Calculated properties

Task: estimate the HSE06 with independent particles, at 589 nm result for cubic double perovskite Ba2ZnWO6 (wavelength: 589).
Answer: refractive index n at 589 nm from the HSE06 band structure (below the direct band gap) 2.15 and refractive-index anisotropy Δn at 589 nm from the HSE06 electronic structure (when below the direct energy gap) 0.000

Q: What does HSE06 with independent particles, at 589 nm give for MgZnO2 (P3m1) (wavelength: 589)?
A: The refractive index n at 589 nm from the HSE06 band structure (below the direct band gap) is 1.77 and the refractive-index anisotropy Δn at 589 nm from the HSE06 electronic structure (when below the direct energy gap) is 0.001.

Q: What does HSE06 with independent particles, at 589 nm give for O3-NaScO2 (wavelength: 589)?
A: The refractive index n at 589 nm from the HSE06 band structure (below the direct band gap) is 1.84 and the refractive-index anisotropy Δn at 589 nm from the HSE06 electronic structure (when below the direct energy gap) is 0.102.